When the type-B NiSi2/Si interface at a doping concentration of 3 × 10²⁰ cm⁻³ is calculated with r²SCAN, the n-type barrier height φ_Bn is 0.683 eV, the depth of the Fermi energy within the bands of the slab itself is 0.00 eV, the common logarithm of the n-contact specific contact resistance is -8.49 Ω cm² and the log₁₀ ρ_c (p-type) is -9.09 Ω cm². We ran LDA on Ca on H on 3-plane MgS on GaP(110) and found that its n-type barrier height φ_Bn is 1.15 eV, its log₁₀ of the areal density of midgap states is 12.10 per eV and cm² and its work of separation W_sep is 1.49 J/m².